When a surface O atom (bonded to 2 Al, and to Si of the adsorbate; 0.2 Å above the adsorbate-free surface's top heavy atom) beside reacted SiMe3(NMe2) (split into C4H12NSi (on Al and O) and CH3 (on Al)) on pristine surface of amorphous Al2O3 (adsorbed at an areal density of 0.90/nm²) is calculated with r2SCAN+rVV10 (remark: one small patch, and a learned potential made the glass; other products may be lower), the d_min(O–Al) is 1.82 Å, the distance from O to its farthest bonded Al neighbor is 2.05 Å and the d(O–Si_ads) is 1.65 Å.